DFT results

r²SCAN predicts that GaAl4Sb3As2 in R3m (remark: doubtful: the gap is so narrow that the bands may be inverted) has a CBM effective mass of 0.09 m₀.
GGA-PBEsol gives YSeF in P4/nmm a CBM effective mass of 0.37 m₀.